Calculated properties

a 2-atom Mn cluster on bare monoclinic HfO2(-111) (lowest form found, unreacted with the surface) was studied in r2SCAN+rVV10 (remark: this method missed its lab check; rests on an intact structure that is metastable against reacting with the surface), where its binding energy per atom against isolated adatoms (positive if bound) equals 0.30 eV and its energy to detach one atom as an isolated adatom equals 0.59 eV.